β-Si3N4 (space group P63/m), S on N's site, charge +1, C3h symmetry, atom: the defect's S, with 3 Si as neighbours / RPBE at r2SCAN's lattice / ωE (stiffest axis, all other atoms clamped): 497 cm⁻¹
alpha-quartz SiO2 (space group No. 154), Hf–O defect pair (Hf_{Si}–O_{i}), charge 0, C1 symmetry, atom: the defect's O, with 1 O and 1 Hf as neighbours / HSE06 at r2SCAN's lattice / ωE (stiffest axis, all other atoms clamped): 689 cm⁻¹
monoclinic HfO2, H–H defect pair (H_{i}–H_{i}), charge 0, C1 symmetry, atom: the other of the defect's two H, with 1 H and 2 Hf as neighbours / r2SCAN / ωE (stiffest axis, all other atoms clamped): 3066 cm⁻¹ / single-atom vibrational frequency along the axis of intermediate stiffness with all other atoms frozen: 1228 cm⁻¹ / lowest vibrational wavenumber from the single-atom partial Hessian (all other atoms frozen): 644 cm⁻¹
4H-SiC, F–P defect pair (F_{C}–P_{C}), 4H polytype, charge +1, C1 symmetry, atom: the defect's F, with 1 Si as neighbours / PBEsol at r2SCAN's lattice / ωE (stiffest axis, all other atoms clamped): 400 cm⁻¹
diamond cubic Si, Au–H defect pair (Au_{Si}–H_{i}), charge +1, C1 symmetry, atom: the defect's H, with 1 Si and 1 Au as neighbours / r2SCAN (remark: a nearby empty level may soften the modes too much) / ωE (stiffest axis, all other atoms clamped): 1508 cm⁻¹ / single-atom vibrational frequency along the axis of intermediate stiffness with all other atoms frozen: 1136 cm⁻¹ / lowest vibrational wavenumber from the single-atom partial Hessian (all other atoms frozen): 397 cm⁻¹
wurtzite GaN (space group P63mc), In on Ga's site next to interstitial H, charge -1, Cs symmetry, atom: the defect's H, with 2 Ga and 1 In as neighbours / r2SCAN / ωE (stiffest axis, all other atoms clamped): 1490 cm⁻¹ / single-atom vibrational frequency along the axis of intermediate stiffness with all other atoms frozen: 1346 cm⁻¹ / lowest vibrational wavenumber from the single-atom partial Hessian (all other atoms frozen): 1173 cm⁻¹
alpha-Al2O3, N–Si defect pair (N_{O}–Si_{Al}), charge 0, C1 symmetry, atom: the defect's Si, with 1 N and 5 O as neighbours / r2SCAN / ωE (stiffest axis, all other atoms clamped): 574 cm⁻¹ / single-atom vibrational frequency along the axis of intermediate stiffness with all other atoms frozen: 487 cm⁻¹ / lowest vibrational wavenumber from the single-atom partial Hessian (all other atoms frozen): 455 cm⁻¹